## bare AlN(10-10), B atom (in BCl2; bonded to 2 Cl, and to N of the surface) of reacted BCl3 (split into BCl2 (on Al and N) and Cl (on Al)), coverage 1.08 per nm²
r²SCAN ΔSCF on r²SCAN+rVV10 geometries results
remark: not checked against measurements; other products may be lower
ΔBE_initial(B 1s) vs. B bonded to 3 Cl in BCl3(g): -0.23 eV